r2SCAN meta-GGA predicts that an ordered substitutional alloy with B occupying 1/8 of the Ga sites in GaAs (gallium arsenide) (space group F4̄3m) (cell formula Ga₇BAs₈, SG F4̄3m, charge 0, shear plane (111), shear direction [112̄], other σij = 0) has a distance between the Ga-As neighbours that the load stretches most (at 38.5% shear strain) of 2.759 Å and a distance between the Ga-As neighbours that the load stretches most (at 42% shear strain) of 2.817 Å.